Computed values

According to revPBE, rock salt BaSe (space group Fm-3m) has a stiffness matrix element C33 of 70.8 GPa, a stiffness matrix element C44 of 15.7 GPa and a stiffness matrix element C66 of 15.7 GPa.
At the HSE06 level, half-Heusler TiPtSn (space group F-43m) shows a calculated band gap of 1.33 eV.